{"compound": "C4H12CuN2O6", "space_group": "C2/c", "method": "HSE", "calculated direct band gap [eV]": 4.24}
{"compound": "Tl6MgCl8", "space_group": "Fm-3m", "method": "r2SCAN+rVV10", "calculated E_gap [eV]": 2.9}
{"compound": "Ge2V2O7", "space_group": "C2/c, No. 15", "method": "r2SCAN+U shifted to the HSE06 gap", "n∞": 1.85, "electronic part of the relative permittivity (εel)": 3.41, "589 nm refractive index": 1.88, "double refraction at long wavelengths": 0.066, "optical birefringence at 589 nm": 0.074, "constringence": 28}
{"compound": "BaSe2", "space_group": "C2/m, No. 12", "method": "r2SCAN+rVV10", "average Bader volume of Ba [Å3]": 27.6, "average Bader volume of Se [Å3]": 33.8}
{"compound": "SnS2", "space_group": "Ibam", "method": "r2SCAN+rVV10", "me* (DOS) [m₀]": 0.36, "conduction band effective density of states Nc at 300 K [cm^-3]": 5.4e+18, "ΔE to next CB [eV]": 0.66, "hole mass [m₀]": 1.3, "hole DOS mass mdh [m₀]": 1.4, "valence-band effective DOS at 300 K [cm^-3]": 4.1e+19}
{"compound": "MnRh4Ga3", "space_group": "R-3m", "method": "r²SCAN", "ε″ (interband, 3 eV)": 14, "ε″ (interband, 5 eV)": 6.5}
{"compound": "Nd4V5Si4O22", "space_group": "P-1, No. 2", "method": "r2SCAN+U", "per-atom electron population of the occupied Nd(5d) states": 1.1, "centre of gravity of the occupied Nd 5d states with respect to the top of the valence band [eV]": -5.22, "per-atom electron population of the occupied V(3d) states": 3.1, "centre of gravity of the occupied V 3d states with respect to the top of the valence band [eV]": -3.03, "per-atom electron population of the occupied Si(3p) states": 0.9, "centre of gravity of the occupied Si 3p states with respect to the top of the valence band [eV]": -6.87}
{"compound": "Ba2LaUS6", "space_group": "P2_1/c, No. 14", "method": "r2SCAN+rVV10 shifted to the HSE06 gap", "calculated offset of the absorption onset above the band gap [eV]": 0.60, "direct absorption onset at α = 10 μm⁻¹ [eV]": 3.44, "absorption coefficient at 589 nm from direct transitions [per μm]": 0.00, "η_max of an ideal 0.5 μm thick solar cell (direct transitions only) [%]": 2.2}
{"compound": "Sc3RuAl3Si2", "space_group": "P-62m, No. 189", "method": "r²SCAN", "optical reflectivity R at 450 nm [%]": 55, "optical reflectivity R at 550 nm [%]": 45, "optical reflectivity R at 633 nm [%]": 51, "optical reflectivity R at 650 nm [%]": 51}
{"compound": "Sr2CaAl2As4", "space_group": "C2/m, No. 12", "method": "r2SCAN+rVV10", "∂Eg/∂p [meV/GPa]": -47.1, "calculated band-gap deformation potential dE_g/d ln V [eV]": 2.32, "calculated slope of the minimum direct gap vs. ln(V/V0) [eV]": 2.21, "bulk modulus (K) [GPa]": 49.3}
{"compound": "SbSeCl", "space_group": "Pnma, No. 62", "method": "r2SCAN+rVV10 shifted to the HSE06 gap", "a-axis refractive index at 589 nm": 3.16, "refractive index n along [010] at λ = 589 nm": 3.48, "real part of the refractive index for E ∥ c at 589 nm": 3.04}
{"compound": "LaPd4Ge", "space_group": "Cmmm, No. 65", "method": "r²SCAN", "cell volume per atom [Å3/atom]": 18}
{"compound": "Fe3Ni6Rh", "space_group": "P2_1/m, No. 11", "method": "r²SCAN", "total magnetic moment per atom [μ_B/atom]": 1.4}
{"compound": "Sc6MnSn2", "space_group": "P-62m", "method": "r²SCAN", "magnitude of the Sc spin magnetic moment with spin-orbit coupling [μ_B]": 0.37, "magnitude of the Mn spin magnetic moment with spin-orbit coupling [μ_B]": 3.48, "net μ_spin (SOC) [μB per formula unit]": 0.47}
{"compound": "Ni3PtGa4", "space_group": "R3", "method": "r²SCAN", "minimum nickel–gallium bond distance d_min [Å]": 2.40, "minimum platinum–gallium bond distance d_min [Å]": 2.50}
{"compound": "Ba2CaCu3O6", "space_group": "P4/mmm, No. 123", "method": "r2SCAN+U", "plasma energy [eV]": 2.09, "root-mean-square Fermi velocity [×10⁵ m/s]": 2.50, "λ × ρ0 [×10⁻¹⁶ Ω m²]": 32.9, "smallest principal plasma frequency [eV]": 0.17, "ωp,max [eV]": 2.55, "ρ0λ along the best axis [×10⁻¹⁶ Ω m²]": 22.0}
{"compound": "SrLaPd", "space_group": "Cmcm, No. 63", "method": "r2SCAN+rVV10", "density of states at the Fermi energy [per eV per atom]": 0.91}
{"compound": "Rh2NbGa", "space_group": "I4/mmm, No. 139", "method": "r²SCAN", "mean net atomic charge of Rh from Bader analysis [e]": -0.80, "mean net atomic charge of Nb from Bader analysis [e]": 1.38, "mean net atomic charge of Ga from Bader analysis [e]": 0.22}
{"compound": "Co5Ru", "space_group": "Cm", "system": "99Ru Mössbauer spectrum", "method": "r²SCAN", "isomer shift (IS) at the Ru site relative to Ru metal [mm/s]": 0.06, "Mössbauer quadrupole coupling of ruthenium [mm/s]": 0.37, "main component Vzz of the EFG tensor at Ru [×10²¹ V/m²]": 4.77, "asymmetry parameter η of the Ru EFG tensor": 0.34}
{"compound": "ZrHTeBr", "space_group": "R3m, No. 160", "method": "r2SCAN+rVV10", "per-atom electron population of the occupied Zr(4d) states": 2.9, "centre of gravity of the occupied Zr 4d states with respect to the top of the valence band [eV]": -3.08, "per-atom electron population of the occupied H(1s) states": 1.2, "centre of gravity of the occupied H 1s states with respect to the top of the valence band [eV]": -4.94, "per-atom electron population of the occupied Te(5s) states": 1.8, "centre of gravity of the occupied Te 5s states with respect to the top of the valence band [eV]": -10.46}
{"compound": "Ca3Ir8B6", "space_group": "Fmmm, No. 69", "method": "r²SCAN", "calcium 3d density of states at the Fermi energy per eV per calcium atom": 0.098, "iridium 5d density of states at the Fermi energy per eV per iridium atom": 0.22, "boron 2p density of states at the Fermi energy per eV per boron atom": 0.11}
{"compound": "Y3Ag3ZrSe8", "space_group": "R-3m, No. 166", "method": "r2SCAN+rVV10 shifted to the HSE06 gap", "n∞": 2.76, "electronic part of the relative permittivity (εel)": 7.61, "589 nm refractive index": 3.16, "double refraction at long wavelengths": 0.124, "optical birefringence at 589 nm": 0.238, "direct absorption onset at α = 1 μm⁻¹ [eV]": 2.23}
{"compound": "Ca2MgGe2", "space_group": "P4/mbm, No. 127", "method": "r²SCAN", "ρλ along the worst axis [×10⁻¹⁶ Ω m²]": 37.7, "transport spin polarization Pt [%]": 6}
{"compound": "ScRhO3", "space_group": "P2_1/c, No. 14", "method": "r²SCAN", "electron effective mass [m₀]": 5.30}